First-principles data

cubic ordered Ga₀.₂₅Al₀.₇₅As (#215), temperature: 300 by r²SCAN → r2SCAN BTE lattice thermal conductivity along c at 300 K 48.58 W/(m K)
CuBeAlO3 (R3m) by HSE06 → theoretical direct band gap 3.78 eV
trigonal Mg₅Ni₅Sb (#156) by r²SCAN → shear modulus μ 52 GPa, Young's modulus E 132 GPa
BeAl2SiN4 (I-42m), (102) surface by r²SCAN → surface formation energy 2.59 J m⁻²
Tl2Zn3Te4 (C2/c), temperature: 300 by Boltzmann equation in the hybrid HSE06 → direction-averaged lattice thermal conductivity κ_lat at 300 K from the HSE06 phonon BTE 0.47 W/(m K), lowest principal lattice thermal conductivity (LTC) at 300 K from an HSE06 phonon BTE calculation 0.43 W/(m K), κ_L,max/κ_L,min at 300 K (HSE06, BTE) 1.22, mean frequency-normalised phonon linewidth at 300 K from HSE06 Boltzmann transport 5.37 %, wave-like tunneling fraction of κ_L at 300 K from the Boltzmann transport equation with HSE06 30.17 %
Rb4Hf2(O2)F10 (C2/m) by the Bethe-Salpeter equation for an X-ray absorption spectrum (on r²SCAN's bands) → O K-edge XANES first-peak cross section (BSE) 6.01 Mb
rhombohedral BiCuTe₂ (#160), temperature: 300, bands: hse06, doping: 20 by Boltzmann transport with scattering in proportion to the density of states (r²SCAN's bands fitted to HSE06's, with spin-orbit coupling) → S (n-type, 10²⁰ cm⁻³, 300 K, τ ∝ 1/DOS) 24 uV/K, thermoelectric power for 10²⁰ holes/cm³ at 300 K in the DOS scattering model 12 uV/K
tetragonal AuGa₅Te₈ (#111), temperature: 300 by Boltzmann equation in PET-MAD, on a structure that the potential relaxed and DFT didn't → mean LTC at 300 K (phonon Boltzmann equation, machine-learned force field) 0.58 W/(m K), κ_L along the highest-κ_L direction (BTE, MLIP, 300 K) 0.78 W/(m K), Boltzmann-transport lattice thermal conductivity κ_l along the poorest-conducting direction at 300 K from a machine-learned force field 0.20 W/(m K), anisotropy factor κ_lat(max)/κ_lat(min) at T = 300 K from the BTE with MLIP force constants 3.97, MLIP-BTE average κ_lat at 300 K with no isotope scattering 0.59 W/(m K), mean relative phonon linewidth at 300 K (BTE, machine-learning potential) 6.69 %
rhombohedral Mg₂AlNbO₆ (#146) by r²SCAN → net spin moment 0.00 Bohr magnetons per atom
monoclinic W₃Si₂O₁₂ (#15), temperature: 300 by Boltzmann equation in r²SCAN+U → mean fractional linewidth ⟨Γ/ω⟩ at T = 300 K from the r2SCAN+U phonon Boltzmann equation 4.00 %, proportion of κ_lat due to intermode phonon tunnelling at 300 K (Boltzmann transport, r²SCAN+U) 36.05 %
monoclinic Cd₂SiTe₄ (#7) by r²SCAN+rVV10 → compression modulus 31 GPa
rhombohedral Zr₂CN (#166) by r²SCAN → crystal density 6.89 g cm⁻³, E_hull (compound itself excluded from the hull) -6 meV per atom, N(E_F) 0.25 per eV per atom